Computed values

According to r2SCAN+rVV10, V3Ru3Ga2(11-20) (#160) (10.5 Å thick film) has a D(E) averaged from about 0.2 eV below to about 0.2 eV above E_F of 0.755 states/eV per atom.
At the WC level, Mg4RhCu(100) (#97) (6.3 Å thick film) shows a D(E) averaged from about 0.2 eV below to about 0.2 eV above E_F of 0.413 states/eV per atom.
At the r²SCAN level, a (100) film of Ir3Co (about 8 Å thick, with Fe for the outermost Co) shows a D(E) averaged from about 0.2 eV below to about 0.2 eV above E_F of 0.936 states/eV per atom and a maximum spin magnetic moment on a single atom of 3.394 μ_B.
At the GGA-PBEsol level, NbV5W4 (P4/mmm) shows a D(E) averaged from about 0.2 eV below to about 0.2 eV above E_F of 0.977 states/eV per atom, a VRH shear modulus G of 58.66 GPa, a Young's modulus E in the Hill approximation of 162.9 GPa, an elastic constant C11 of 373.8 GPa, an elastic constant C12 of 182.7 GPa and an elastic constant C13 of 179.4 GPa.